Calculated properties

formula  symmetry  functional  bulk modulus [GPa]
P4S10  P-1  r²SCAN+D4  9
Ga2GeTe  I-42d, No. 122  r²SCAN+rVV10  56
Cd(OH)F  Pnma  r²SCAN+rVV10  59
TlHfO(AsO4)  P21/c  DFT (r2SCAN)  66